a (101̄4)-oriented Y₂CS surface (R3̄m, rhombohedral) (atoms: as cut) was studied in r²SCAN, where its semilocal ionization energy equals 3.46 eV and its semilocal EA equals 3.33 eV. a (100)-oriented bismuth dioxide surface (C2/c, monoclinic) (atoms: as cut, against: InP) was studied in r2SCAN+rVV10, where its semilocal ionization energy equals 3.62 eV and its semilocal EA equals 2.26 eV. a (100)-oriented BaSrZnWO₆ surface (F4̄3m, cubic) was studied in r2SCAN+rVV10 (remark: about 1.1 eV more on a face of like energy; the crystal distorts in a learned potential), where its semilocal ionization energy equals 4.42 eV and its semilocal EA equals 1.08 eV. The (11-20) surface of LiBC (P63/mmc) was studied in r2SCAN+rVV10 (remark: about 0.9 eV more on a face of like energy), where its semilocal ionization energy equals 3.90 eV and its semilocal EA equals 2.83 eV.